DFT results

HfTiBr6 (P-31m), Se substituting for Br, 16.7% Se; r2SCAN+D3(BJ); lattice parameter a: 6.620 angstrom; unit-cell parameter c: 6.299 angstrom; average bond length at the dopant site (2 nearest neighbors): 2.476 angstrom; relative variation of the volume per atom: 0.669 %
Bi5SbS4Te5 (Cm), two-dimensional crystal, 1L nanosheet; SG4; ionization potential: 5.65 eV
CaPd2Sn (P63/mmc), (10-10) surface plane, 11.8 Å slab; PBEsol; WF: 3.54 eV
ThCr2Si2-type BaRu2As2 (I4/mmm), (101) surface plane, 7.8 Å slab; PBEsol; WF: 4.23 eV
CdZn2STe2 (C222), neutral Te antisite on the Cd site, 24-atom supercell, referenced to the pure elements; r²SCAN; energy of formation: 2.34 eV
PdAu2Al6 (Immm), (100) surface plane, 8.5 Å slab; PET-OMat-S (machine-learned potential); surface energy: 1.13 J m⁻²
HfZr2TiS8 (P-3m1); r2SCAN+D3(BJ); lattice parameter a: 3.601 angstrom; unit-cell parameter c: 23.23 angstrom
TaMnIrRh (I-4m2), neutral Mn antisite on the Rh site, 32-atom supercell, referenced to the pure elements; HSE06 (remark: doubtful: it includes the strain energy of another functional's geometry); energy of formation: 1.56 eV
SrPbScBiO6 (R3); PBEsol; mean electronic dielectric constant ε_∞: 5.869; polarization-averaged long-wavelength refractive index: 2.422
Zr2Pt2GaAl (P-6m2), neutral Ga antisite on the Zr site, 36 atoms/cell; LDA (remark: doubtful: the cells may differ in a second way, such as a distortion that only some of them made, so their differences needn't come from the stated change); DOS within ~0.4 eV of E_F: 0.626 states/eV per atom
La3Pt7Ag2 (C2/m); HSE06; DOS within ~0.4 eV of E_F: 0.426 states/eV per atom
Cd3Zn2S5, (100) film, about 8 Å thick ({110} on the underlying cubic axes), with O for the outermost S; sX-LDA; ionization potential: 6.24 eV
NiAg2Cu4 (I4mm), (100) surface plane, 5.5 Å slab; HSE06 (remark: doubtful: the cells may differ in a second way, such as a distortion that only some of them made, so their differences needn't come from the stated change); WF: 4.30 eV
AgBS2 (P21), (001) surface plane, 14.2 Å slab; PBEsol; calculated E_g^dir: 1.236 eV
W3Cr2N5 (P-6m2); PBEsol; DOS within ~0.4 eV of E_F: 0.662 states/eV per atom
stannite-type Cu2HgSnTe4, substitutional Sb on the Sn site, 1 of 4 replaced; MACE-MPA-0 (machine-learned potential); substitution energy: 0.72 eV
ZrAuAl2 (P4/mmm); LDA (VWN); DOS within ~0.4 eV of E_F: 0.405 states/eV per atom
CoAg2Al2 (I4mm), (110) surface plane, 14.6 Å slab; r²SCAN; WF: 4.66 eV
Li4Tl2Al2Se3S5 (P1); PBEsol; V/N: 22.7 Å^3/atom
B4C2SeS (I-4); PBEsol+D3(BJ); V/N: 9.1 Å^3/atom
Ca3SbBr3 (Pm-3m); mBEEF; V/N: 33.4 Å^3/atom
Rh4Ni (R-3m), (0001) surface plane, 10.7 Å slab; r²SCAN; net magnetic moment μ: 0.56 μB per atom
Ta3C2N (Ama2); vdW-DF-C09; calculated band gap E_g: 0.00 eV
Zn2HgBiI3 (Pm); TPSSh; calculated band gap E_g: 1.06 eV
RhPd8 (I4/mmm), neutral interstitial H atom, Rh-rich limit, 27-atom supercell; HSE06 (remark: doubtful: it includes the strain energy of another functional's geometry); energy of formation: -0.25 eV
Ti2NbCN2 (I4mm), (100) surface, 6.1 Å film; r2SCAN+D3(BJ)-ATM; DOS within ~0.2 eV of E_F: 0.493 states/eV per atom
CsCl-type RhIn, substitutional Ta on the Rh site, 1 of 16 replaced; r²SCAN; lattice parameter a: 3.217 angstrom; average bond length at the dopant site (8 nearest neighbors): 2.848 angstrom; relative variation of the volume per atom: 1.221 %
Ti6TeSe (Pm-3); r²SCAN; bulk modulus: 121 GPa
MgV4GaC2 (P-6m2), (11-20) surface plane, 4.4 Å slab; HSEsol; DOS within ~0.2 eV of E_F: 0.482 states/eV per atom
PdPt7Sn (Imm2); SevenNet-l3i5 (machine-learned potential); isotropic shear modulus μ (Hill approximation): 42.89 GPa; Young's modulus E in the Hill approximation: 120.6 GPa; largest normal-mode wavenumber at the simulation cell's Brillouin-zone center: 160.4 cm-1; E_mix (ref. Pd8Sn and Pt8Sn, both I4/mmm): -2.357 meV atom⁻¹; Poisson's ratio from the Hill-averaged bulk and shear moduli: 0.406; polycrystalline longitudinal elastic wave velocity v_l: 3.862 km/s
ReB2-type RuB2; v2-sregTM; DOS within ~0.2 eV of E_F: 0.374 states/eV per atom
LaMoO4 (C2/c), substitutional Cl on the O site (4-fold site), 1 of 16 replaced; r²SCAN; DOS within ~0.4 eV of E_F: 0.169 states/eV per atom; DOS spin polarization near E_F: 94.49 %; M_tot per cell: 5 Bohr magnetons; largest single-site spin moment (m_max): 0.975 Bohr magnetons